| Compound | Symmetry | Functional | Magnetization M [Bohr magnetons per atom] |
|---|---|---|---|
| titanium monohydride | No. 225 | r²SCAN | 0.0 |
| cadmium pyroborate | No. 2 | r2SCAN+rVV10 | 0.0 |
| gallium selenide | No. 12 | r2SCAN+D4 | 0.0 |
| tin monoxide | No. 198 | HSE | 0.0 |
| KBeP | P4/nmm | HSE | 0.0 |
| BaPdPb3 | I4mm | r²SCAN | 0.0 |
| massicot (lead(II) oxide) | - | GGA-PBEsol | 0.0 |
| PbRh2Sc | No. 139 | r²SCAN | 0.0 |
| Bi2TlTe2 | No. 166 | r2SCAN+rVV10 | 0.0 |
| Hg2PbI6 | No. 1 | optB86b-vdW | 0.0 |
| MgIrSb | P63/mmc | r2SCAN+rVV10 | 0.0 |
| CrLiSe2 | No. 141 | r2SCAN+rVV10 | 0.8 |